Calculated properties

Calculations on Ge on Ga's site in Ga7AlAs8 in F-43m (an ordered alloy, on the 4a site with 4 As neighbours at a mean 2.46 Å, in the growth that favours it most, with chemical potentials relative to the elements of -0.05 eV for Ge and -0.83 eV for Ga) with r2SCAN with HSE06 band edges (remark: not checked against measurements) yield an E$_f$(q = +1, E$_F$ = E$_{VBM}$) of -0.40 eV, an E$_f$(q = -1, E$_F$ = E$_{VBM}$) of 3.04 eV and a formation energy with the Fermi level at midgap of 0.35 eV.
Calculations on monoclinic (P21/c) ZrO$_2$ with Y on 3.12% of cation sites and Cl on 1.56% of anion sites (stress-free, one quasi-random Zr31YO63Cl cell) with r2SCAN+rVV10 yield a CN_eff(Y) of 6.1, an average bond distance of Y to its bonded neighbors of 2.258 Å, a CN_eff(Zr) of 6.7, an average bond distance of Zr to its bonded neighbors of 2.147 Å, a CN_eff(O) of 3.4 and an average bond distance of O to its bonded neighbors of 2.148 Å.
Calculations on a Si dangling bond (backed by three Si) with added F near the interface of HfO2/SiO2 on Si(001) (model 2) (0.8 Å into the Si from interface 1, the upper (001) face of Si against SiO2) with DFT-r2SCAN (remark: one site in one model; the site was built around H, so may be tight; a lower structure may be missing; not checked against measurements) yield a binding energy E$_b$ referenced to an isolated F atom, positive for a bound state, with the defect charge unchanged at 0 of 5.82 eV, a BE relative to gas-phase atomic F (E$_F$ − E$_V$ = 0 in Si, positive = favorable binding) of 5.82 eV, a F detachment energy to a free atom (electron chemical potential at Si midgap, positive if bound) of 5.82 eV and a BE relative to gas-phase atomic F (E$_C$ − E$_F$ = 0 in Si, positive = favorable binding) of 5.62 eV.
Calculations on a freestanding (111) thin film (t = 2.97 nm) of TaC in Fm$\bar{3}$m (23 atomic layers, both faces Ta-terminated, 300 K, current along [10-1], by projection on atomic spheres) with DFT-r2SCAN yield a fraction of the ballistic conductance carried by layer 7 from the top (Ta) of 7.7 %, a fraction of the ballistic conductance carried by layer 8 from the top (C) of 2.1 %, a fraction of the ballistic conductance carried by layer 9 from the top (Ta) of 7.7 %, a fraction of the ballistic conductance carried by layer 10 from the top (C) of 1.7 %, a fraction of the ballistic conductance carried by layer 11 from the top (Ta) of 7.7 % and a fraction of the ballistic conductance carried by layer 12 from the top (C) of 2.0 %.
With r2SCAN+rVV10, we obtain for the antipolar Pbca phase of ZrO$_2$ with Ho substituted on 6.25% of the cation sites and 1.56% of the O sites vacant for charge compensation (stress-free, one quasi-random Zr30Ho2O63 cell) a CN_eff(Ho) of 6.4, an average bond distance of Ho to its bonded neighbors of 2.259 Å, a CN_eff(Zr) of 6.7, an average bond distance of Zr to its bonded neighbors of 2.147 Å, a CN_eff(O) of 3.4 and an average bond distance of O to its bonded neighbors of 2.150 Å.
Calculations on a hexagonal wurtzite Al$_{0.67}$Sc$_{0.33}$N(0001) slab between the Ti-terminated (111) surfaces of two TiN electrodes shorted together (8 cation planes thick, ordered alloy with zigzag chains of the rarer cation, rock-salt TiN strained to fit the film, abrupt single-domain model, with 1 N removed and 1 O added for each outermost cation at its top interface, at the bottom electrode) with r2SCAN+rVV10 (remark: this method missed its lab check; the electrode is strained by up to 5.6%; a band edge is near the Fermi level in r2SCAN+rVV10, so carriers may spill into the film; includes any change in the interface's bonding) yield an electron barrier change ΔΦ$_n$ upon polarization switching (away from the electrode minus toward it) of -1.31 eV and a λ$_{eff}$ of the electrode/film interface of -0.054 Å.
Calculations on a Cl atom (bonded to 2 Ga of the surface) of the adsorbed product of the step TiCl4 → TiCl3* + Cl* on bare (010) face of beta-Ga$_2$O$_3$ (coverage 0.73 per nm²) with r2SCAN ΔSCF on r2SCAN+rVV10 geometries (remark: its lab check passed, but had no case like this; the surface is metastable, as it has a lower form; the product may have lower forms) yield a binding energy E$_b$ of the chlorine 2p3/2 level with respect to the vacuum level of the surface without adsorbates (calibrated to one measured line) of 205.37 eV.
Calculations on the gas-phase reaction [InCl2(OAc)]2 → 2 InCl2(OAc) with a collision-limit estimate on ωB97M-V//PBE0-D3(BJ) (remark: not checked against measurements) yield a log10(k∞,max/s⁻¹) at 200 °C of 6.8, a log10(k∞,max/s⁻¹) at 300 °C of 8.9 and a log10(k∞,max/s⁻¹) at 400 °C of 10.3.
With G0W0@ωB97X-D3(BJ)//ωB97X-D3(BJ), we obtain for gaseous SnCpCl3 (name: trichloro(cyclopentadienyl)tin) a negative of the energy of occupied level 1 relative to vacuum, counted from the highest, degenerate levels grouped of 9.2 eV.
With rev-vdW-DF2, we obtain for the dissociation of adsorbed SiHF$_3$ into adsorbed SiF$_3$ and H on Rh(100) (remark: not checked against measurements) a surface reaction energy ΔE, each adsorbate in its own cell of -1.40 eV.
With HSE06 on r2SCAN geometries, we obtain for In-doped CdTe (F-43m, 9.0×10²⁰ cm⁻³, 6.25% of Cd sites substituted) (periodic array of neutral dopants, at the undoped r2SCAN+rVV10 lattice, no spin-orbit coupling) (remark: not checked against measurements; a negative gap means that bands overlap; its carriers are neither clearly free nor bound) a calculated occupied–unoccupied gap of the doped cell on the sampled k-grid of -0.357 eV.
With LAK ΔSCF on r2SCAN geometries, we obtain for a Ti atom (bonded to 4 N at 2.05 to 2.13 Å and 2 O at 2.14 to 2.21 Å; bonded to the added N; in the electrode's outer plane that the polarization points towards) at interstitial N (1.5 Å outside the electrode's outer plane that the polarization points towards) in a stack of TiN(111)/orthorhombic Hf$_{0.5}$Zr$_{0.5}$O$_2$/TiN(111) stack with 5.6 additional O atoms per nm² (remark: atoms' shifts narrowly missed their lab check; one small model of the interface; the oxide has a head-to-head domain wall; includes a wider rearrangement of the stack) a Fermi-level-referenced Ti 2p3/2 binding energy (calibrated with one measured line) of 454.73 eV and a shift in the titanium 2p binding energy from its average in the interior of the electrode in the structure without the defect of -0.29 eV.
With DFT-r2SCAN, we obtain for interstitial Ag in amorphous Ni$_{50}$Ta$_{50}$ (relaxed from the largest voids, mean over sites) (remark: a learned potential made the glass) a net Bader charge on Ag at the saddle point of the lowest-barrier jump of -0.62 e, a V$_B$(Ag) at the TS of the lowest-E$_a$ hop of 17.6 Å^3, an Ag magnetic moment at the saddle point of the easiest hop of 0 Bohr magnetons and a nearest-neighbor distance of Ag at the saddle point of the lowest-barrier hop of 2.42 Å.
Calculations on an O atom (bonded to 3 In and 1 Zn; to 3 In and 2 Zn without the defect; 3.79 Å from the defect) at interstitial H (charge +1; as a hydroxyl; nearest metals In at 2.5 Å, In at 2.6 Å, Zn at 2.7 Å, In at 2.8 Å and Zn at 2.9 Å) in non-crystalline In-Zn oxide of metal composition In:Zn = 2:1 with DFT-r2SCAN (remark: not checked against measurements; a learned potential made the glass; without the cell's charged background, about 0.2 eV higher per unit of positive charge; with the core hole its sign may differ) yield an O 1s binding energy shift without final-state effects, relative to the O average in the defect-free film of -0.37 eV and an initial-state O 1s core-level shift (CLS) from the same atom's binding energy in the pristine structure of -0.09 eV.
Calculations on Ag on the Al sublattice at the Σ5 (310)[001] symmetric tilt GB of Cu3Au-type Al$_3$Sc (one solute atom per 1.06 nm²) with RPBE (remark: not checked against measurements) yield a Δ(2γ_int) per solute atom in the Rice-Wang model, solute at its most stable site on either fracture surface (negative = embrittling) of 0.17 eV.
With DFT-HSE06, we obtain for a vacancy on the oxygen sublattice paired with a silicon dopant on a hafnium site in monoclinic HfO$_2$ in P2$_1$/c (on the O site with 3 Hf neighbours at a mean 2.08 Å, net spin 1 μB at charge +1 and 0 μB at charge 0, in a metastable form at charge 0) (remark: one charge is never the lowest (negative U); the host also self-traps holes; such barriers missed their lab check, and real ones can be far lower) a classical thermal barrier for hole capture from the 1D configuration-coordinate model, starting charge state 0 of 1.31 eV and a non-radiative hole-capture barrier by Marcus theory, starting from charge state 0 of 1.65 eV.
Calculations on a germanium dopant on a silicon site paired with a gallium dopant on a silicon site in α-quartz SiO$_2$ (charge +1, spin 1, about C1 symmetry, nucleus: Ga with 4 O at 1.73 to 1.95 Å, part of the defect, 1.95 Å from the atom with the most spin) with DD-PBE0 on HSE06 geometries yield an e²qQ/h for ⁶⁹Ga of -64.3 MHz and a Voronoi spin population of the atom of -0.012 electrons.
With transition-state theory on r2SCAN+rVV10, we obtain for the reaction Si-O + NH3 → Si-NH2 + H-O of one molecule with one Si-O bond in amorphous-phase Y$_2$Si$_2$O$_7$ (at one 1.64 Å bond picked as typical, with the attacked Si bonded to 4 O, and the leaving O to 1 Si and 2 Y at angles of 121° and 128° to the bond) (remark: not checked against measurements; a learned potential made the glass; other bonds change too; the search is unsure in glasses with a metal; the highest of 4 saddles; the H passes by way of another atom; includes the molecule's move from another atom, where it may react more easily; rough, as the saddle's unstable mode wasn't resolved; a higher saddle may lie on the way; no tunnelling or back reaction) a log10 rate coefficient (s⁻¹, molecule already at the bond, 400 °C) of -5.1 and a log10 rate coefficient (s⁻¹, molecule already at the bond, 900 °C) of 2.3.
Calculations on the gas-phase dissociative ionization e⁻ + PCl2(NHtBu) → PCl2⁺ + NHtBu + 2 e⁻ with CCSD(T)//ωB97X-D3(BJ) (remark: not checked against measurements) yield a thermodynamic threshold (T = 0 K) of 11.92 eV.
With r2SCAN+rVV10, we obtain for a polar Pca2_1 ZrO$_2$(111) slab between the (0001) faces of two ruthenium electrodes shorted together (6 cation planes thick, hcp Ru strained to fit the film, abrupt single-domain model, polarization counted from cubic fluorite, with 1/2 O removed for each outermost cation at its top interface, polarized away from the top interface, planes counted from the interface that the polarization points away from) (remark: not checked against measurements) a g(E$_F$) for cation layer 1 of 0.15 per eV per cation, a g(E$_F$) for cation layer 2 of 0.0073 per eV per cation, a g(E$_F$) for cation layer 3 of 0.00041 per eV per cation, a g(E$_F$) for cation layer 4 of 0.00037 per eV per cation, a g(E$_F$) for cation layer 5 of 0.0061 per eV per cation and a g(E$_F$) for cation layer 6 of 0.13 per eV per cation.
Calculations on a Si vacancy close to the SiO$_2$/strained Si$_{0.75}$Ge$_{0.25}$(001) interface (in-plane lattice constant of Si) (3.5 Å into the Si0.75Ge0.25 from interface 1, at a site bonded to 1 Ge + 3 Si) with HISS (remark: one site in one model; one charge is only metastable; the defect moves or rebonds away from this site; a nearby site is lower; a lower state of another sort isn't counted; includes a wider rearrangement of the stack; the same calculation in HSE06 missed its lab check) yield a Fermi level position above the Si$_{0.75}$Ge$_{0.25}$ VBM where the stable charge state changes between +2 and 0 of -0.07 eV.
With LAK on r2SCAN geometries, we obtain for an O atom (bonded to 1 Ga and 2 Zn at 1.83 to 1.94 Å) in non-crystalline Ga-Zn oxide of metal composition Ga:Zn = 2:1 (defect-free, quenched sample 8) (remark: such values missed their lab check; a learned potential made the glass) a NQCC C_Q for ¹⁷O of 3.81 MHz.
Calculations on interstitial O beneath the N-terminated (10$\bar{1}$1) surface of ε-TaN (the most weakly bound atom of an adsorbed layer of 4.8 O atoms/nm² (4 per cell), with the others left on the surface, most stable site 2.15 to 4.3 Å deep) with rev-vdW-DF2 (remark: this method missed its lab check on pure metals) yield an E$_{rel}$ with respect to O_ads of 1.16 eV.
Calculations on a manganese dopant on a gallium site in GaSb-I (charge -1, 5 unpaired electrons, no free-carrier scattering, 1e20 defects/cm³) with PBEsol (partly with r2SCAN force constants) + T-matrix and Boltzmann transport (remark: the same calculation in r2SCAN missed its lab check on dopants that give free carriers; the defect's scattering is probably a little low; leaves out scattering by the defect's spin or reorientation; the host's gap nearly or wholly closes in this functional) yield an average phonon-defect scattering rate at 0.5 THz due to force-constant changes only of 0.14 ns⁻¹, an average phonon-defect scattering rate at 1 THz due to force-constant changes only of 5.8 ns⁻¹, an average phonon-defect scattering rate at 1.5 THz due to force-constant changes only of 48 ns⁻¹, an average phonon-defect scattering rate at 2 THz due to force-constant changes only of 35 ns⁻¹ and an average phonon-defect scattering rate at 3 THz due to force-constant changes only of 4.0 ns⁻¹.